{"formula": "Sr₂SbSnAs", "sg": "P1̄, #2", "case": "neutral vacant Sb site, calculated in a cell of 30 atoms", "xc": "DFT-PBEsol", "calculated HOMO-LUMO gap [eV]": 0.000}
{"formula": "Mo₂STe₃", "sg": "P3m1, #156", "case": "neutral vacant Te site (site 4 of 6), calculated in a cell of 36 atoms", "xc": "TM", "calculated HOMO-LUMO gap [eV]": 0.000}
{"formula": "Mo₃WSe₇Te", "sg": "Pm, #6", "case": "neutral vacant Mo site (next to 6 Se), calculated in a cell of 24 atoms", "xc": "HSE06+D3(BJ)", "calculated HOMO-LUMO gap [eV]": 0.000}
{"formula": "Ga₈Te₃Se₅", "sg": "P3m1, #156", "case": "Sb at the Se position (site 5 of 5), with 6.67% antimony", "xc": "rev-vdW-DF2", "calculated HOMO-LUMO gap [eV]": 0.000}
{"formula": "SbTe", "sg": "P-3m1", "case": "Pd substituting for Sb (site 2 of 3), 1 in 24", "xc": "r2SCAN+D3(BJ)", "remark": "doubtful: the moment doesn't fit the electron count, so bands are partly filled on this k-mesh", "calculated HOMO-LUMO gap [eV]": 0.000}
{"formula": "Bi₂Sb₄S₂Te₇", "sg": "P3m1, #156", "case": "neutral vacant Te site (site 3 of 7), calculated in a cell of 45 atoms", "xc": "rVV10", "calculated HOMO-LUMO gap [eV]": 0.051}
{"formula": "pyrite-type palladium dinitride", "case": "neutral N self-interstitial, calculated in a cell of 48 atoms", "xc": "DFT-r2SCAN", "calculated HOMO-LUMO gap [eV]": 0.000}
{"formula": "Al₅Ga₃N₇P", "sg": "P3m1, #156", "xc": "r2SCAN+D3(BJ)", "calculated HOMO-LUMO gap [eV]": 0.000}
{"formula": "SnSiGe₂", "sg": "P3m1, #156", "case": "Al at the Sn position (site 1 of 4), 1 of 12 replaced", "xc": "DFT (LDA)", "calculated HOMO-LUMO gap [eV]": 0.000}
{"formula": "In7AlSb8", "sg": "Amm2", "case": "neutral Sb vacancy (site 4 of 4), 32-atom cell", "xc": "DFT-r2SCAN", "calculated HOMO-LUMO gap [eV]": 0.000}
{"formula": "In7P2As4Sb", "sg": "P1", "xc": "M06-SX", "calculated HOMO-LUMO gap [eV]": 0.000}
{"formula": "Pb₆S₂Se₃Te", "sg": "Pm, #6", "case": "Ag at the Pb position (site 5 of 6), 1 of 12 replaced", "xc": "DFT-PBEsol", "calculated HOMO-LUMO gap [eV]": 0.000}
{"formula": "KCl3", "sg": "P-1", "case": "S substituting for Cl (4-fold site), 1 in 24", "xc": "DFT-PBEsol", "calculated HOMO-LUMO gap [eV]": 0.576}
{"formula": "CdHgZn6Se8", "sg": "P-42m", "case": "neutral Cd interstitial, 32-atom cell", "xc": "PBEsol0", "calculated HOMO-LUMO gap [eV]": 0.823}
{"formula": "Ga₇PAs₄Sb₂", "sg": "Imm2, #44", "xc": "DFT (LDA)", "calculated HOMO-LUMO gap [eV]": 0.000}
{"formula": "HfTiZn₂ intermetallic", "sg": "P4/mmm, #123", "xc": "DFT-r2SCAN", "calculated HOMO-LUMO gap [eV]": 0.000}